aluminum nitride (space group #194) by GGA-PBEsol → energy relative to wurtzite 267.9 meV per atom
GaN (space group P42/mnm) by RPA@r2SCAN → energy relative to wurtzite 59.98 meV per atom
zinc-blende beryllium sulphide by PET-OMat-S (machine-learned potential) → energy relative to wurtzite -6.86 meV per atom